1. NiAs-type MgTe, neutral interstitial O atom, 48-atom supercell, Mg-rich conditions: DFT-r2SCAN defect formation energy -1.57 eV
2. hexagonal CaCu5 in P6/mmm, hexagonal, neutral Cu antisite on the Ca site, 36-atom supercell, Cu-rich conditions: DFT-PBE (remark: doubtful: it includes the strain energy of another functional's geometry) defect formation energy 0.73 eV
3. shandite Co3Sn2S2, neutral S antisite on the Co site, 28-atom simulation cell, with respect to the elemental phases: DFT-PBEsol defect formation energy 2.85 eV
4. rhombohedral GaBP2 in R3m, rhombohedral, neutral missing P atom (next to 3 B and 1 Ga), 28-atom simulation cell, with respect to the elemental phases: PBEsol+D3 (remark: doubtful: it includes the strain energy of another functional's geometry) defect formation energy 3.37 eV
5. hexagonal ZrSSe in P-6m2, hexagonal, neutral Se antisite on the S site, 24-atom simulation cell, with respect to the elemental phases: PBE+D3(BJ) defect formation energy 0.36 eV
6. BeZn2S2Te in Imm2, neutral Te vacancy, 30-atom cell, from the pure elements: DFT-PBE defect formation energy 2.02 eV
7. hexagonal ScCu2N2Cl in P-6m2, hexagonal, neutral Cl antisite on the N site, 24-atom simulation cell, with respect to the elemental phases: DFT-PBEsol defect formation energy -1.87 eV
8. monoclinic Bi3SbTe6 in Cm, monoclinic, neutral missing Te atom (site 2 of 6), 30-atom simulation cell, with respect to the elemental phases: PET-OMat-S+D3(BJ) (machine-learned potential) defect formation energy 1.96 eV